{"formula": "FeTeSe", "sg": "Pmn21", "case": "+2% biaxial strain in the (001) plane, other dimensions held", "xc": "DFT (PBE)", "mean in-plane normal stress in the tension-positive convention [GPa]": 4.842}
{"formula": "tantalum niobium germanide (Ta2NbGe6)", "sg": "C222, No. 21", "xc": "PET-OMat-S (machine-learned potential)", "volume per atom [A^3/atom]": 16.5}
{"formula": "Sn2S3Se", "sg": "P3m1, No. 156", "case": "+1% biaxial strain in the (0001) plane, other dimensions held", "xc": "GW (G0W0 from LDA)", "calculated E_gap [eV]": 0.97}
{"formula": "scandium orthoaluminate (ScAlO3)", "sg": "R3, No. 146", "case": "-1.5% biaxial strain in the (0001) plane, other dimensions held", "xc": "DFT (PBEsol)", "calculated E_gap [eV]": 4.50}